DFT results

* Zn2SnO4 (P4122) with W on 12.5% of the Zn sites (3.1×10²¹ cm⁻³), periodic array of neutral dopants, site beside 6 O, at the undoped r2SCAN lattice, site symmetry 2, no spin-orbit coupling: HSE06 on r2SCAN geometries (remark: not checked against measurements; one dopant per cell can't show mixed charge states) number of free electrons per dopant 1
* monoclinic P21/c ZrO2 co-doped with La (12.5%) and W (6.25%) on the cation sublattice, stress-free, one quasi-random Zr26La4W2O64 cell: DFT (LDA) (remark: not checked against measurements; the monoclinic phase is strongly distorted) energy relative to the polar Pca21 phase -18.4 meV per formula unit